When the (0001) facet of low quartz (O2Si) (d_slab = 5.5 Å) is calculated with PBE+D4 (remark: doubtful: it includes the strain energy of another functional's geometry), the surface energy is 2.3 J/m2. Experimentally, O2Si (quartz, P3121) has a mean surface energy of 0.78 J/m² (powder).
When the (110) facet of β-LiPb (d_slab = 17.6 Å) is calculated with PBE, the surface energy is 0.5 J/m2.
When a two-dimensional crystal of hexagonal MoTe2 (1-layer slab) is calculated with r2SCAN+rVV10, the mean distance to the nearest neighbour is 2.723 Å, the height between the outermost atoms is 3.594 Å and the lattice constant a is 3.543 Å.
We ran r2SCAN on NaS4ScY2 [C2/m] (remark: doubtful: it includes the strain energy of another functional's geometry) and found that its energy of formation is -2.2 eV/atom.
When the point defect Nb_Te in Li2O6TeZr [R3] (1/4 substitution) is calculated with revPBE (remark: doubtful: it includes the strain energy of another functional's geometry), the substitution energy is -3.9 eV.
When TaSnS2Se2 [Pm] is calculated with rev-vdW-DF2, the density of states within about 0.4 eV of the Fermi level is 0.324 states/eV per atom.
We ran r2SCAN on Hf3InN4 [Pm-3m] and found that its density of states within about 0.4 eV of the Fermi level is 0.263 states/eV per atom.
When the (11-20) facet of Ge2Si [P3m1] (4.0 Å layer with hydrogen surface passivation) is calculated with HSE06@PBE, the calculated smallest direct gap is 2.805 eV.
We ran PBE on the (11-20) facet of F4NaY [R-3m] (d_slab = 3.9 Å) and found that its electron affinity is 1.8 eV.
We ran HSE06 on bct C [I4/mmm] and found that its calculated band gap is 3.5 eV. Measurements on C (phase not stated) find a band gap of 5.47 eV (300 K).
We ran PBEsol on the (110) surface of zinc-blende TiC [F-43m] (10.0 Å film) and found that its mean distance to the nearest neighbour is 1.984 Å, its distance between the film's outermost nuclei is 8.143 Å and its shortest distance between two atoms is 1.958 Å.
When the (001) facet of B1 ClCs (d_slab = 10.3 Å) is calculated with PBEsol, the ionization energy is 5.8 eV. Experimentally, ClCs (Pm-3m) has an ionisation energy of 7.71 eV (photoelectric threshold).
We ran PBE on Cu2Al3 [Immm] and found that its density of states within about 0.2 eV of the Fermi level is 0.352 states/eV per atom.
We ran HSE06@PBE on the (010) facet of GaInS3 [Cm] (d_slab = 3.8 Å) and found that its electron affinity is 3.6 eV.
We ran PBE on the point defect In_Si (site 3 of 3) in C2HfSi [P3m1] (1/9 substitution) (remark: doubtful: the moment doesn't fit the electron count, so bands are partly filled on this k-mesh) and found that its net spin moment of the cell is 0.596 μB and its largest spin moment on one atom is 0.035 μB.
When the point defect Fe_Ti in Ba2O6SnTi [Fm-3m] (1/4 substitution) is calculated with PBEsol, the largest spin moment on one atom is 3.163 μB.
When Al2O6PbSn [R3] is calculated with MACE-MPA-0+D3(BJ) (machine-learned potential), the elastic constant C44 is 56.93 GPa and the Poisson's ratio (Hill average) is 0.298.
When the (111) facet of Si (15.8 Å layer with hydrogen surface passivation) is calculated with PBE, the electron affinity is 3.8 eV.
We ran PET-MAD-S 1.6 (machine-learned potential) on the (11-20) facet of As5Ga3In2 [R3m] (d_slab = 4.1 Å) and found that its surface energy is 0.5 J/m2.
We ran HSE06 on the point defect P_O in a sheet of CdH2O2 (dopant: P, 25%) (remark: doubtful: the step to a band edge, which was taken from another method's bands, may not hold here) and found that its work function is 2.7 eV.
When the (11-20) facet of CdMgSTe [R3m] (d_slab = 4.3 Å) is calculated with r2SCAN, the calculated band gap is 3.0 eV.
We ran optB88-vdW on the point defect Zr_Hf (3-fold site) in C5Hf8 [R-3m] (dopant: Zr, 12.5%) and found that its density of states within about 0.4 eV of the Fermi level is 0.423 states/eV per atom.
We ran PBE on a two-dimensional crystal of BiSbSeTe2 [P21/m] (number of layers: 2) and found that its electron affinity is 4.4 eV.
When the point defect Al_Ge in GePd2Pt2Si3 [Pm] (1/4 substitution) is calculated with r2SCAN (remark: doubtful: it includes the strain energy of another functional's geometry), the substitution energy is -1.2 eV.
When B6La [Pm-3m] is calculated with PBE, the density of states within about 0.4 eV of the Fermi level is 0.118 states/eV per atom.
We ran PBEsol on a neutral Zr-on-Ge antisite in HfZrGeTiO8 [I-4] (60-atom cell, from the pure elements) and found that its defect formation energy is -4.3 eV.
When B2NP [P3m1] is calculated with PET-OMAD-S (machine-learned potential), the shear modulus (Hill average) is 161.4 GPa, the Young's modulus (Hill average) is 386.9 GPa, the elastic constant C11 is 378.6 GPa, the elastic constant C12 is 83.32 GPa, the elastic constant C13 is 108.9 GPa and the elastic constant C33 is 618.4 GPa.
When a (111) surface slab of Rh (thickness ≈ 11 Å, Ir substituted for the outermost Rh) is calculated with PBEsol, the mean distance to the nearest neighbour is 2.656 Å, the height between the outermost atoms is 8.672 Å and the distance from a replaced site to the nearest atom of the rest of the film is 2.651 Å.
When the (0001) facet of rhombohedral FOY [R-3m] (d_slab = 18.8 Å) is calculated with PBE, the surface energy is 1.0 J/m2.
We ran PBE on CN3Zr4 [R-3m] and found that its density of states within about 0.4 eV of the Fermi level is 0.291 states/eV per atom.
When the (0001) facet of LiZn3 [P63/mmc] (d_slab = 8.6 Å) is calculated with r2SCAN, the density of states within about 0.2 eV of the Fermi level is 0.271 states/eV per atom.
We ran AM05 on AsB2In2P3 [Pm] (remark: doubtful: it includes the strain energy of another functional's geometry) and found that its energy of formation is 0.1 eV/atom.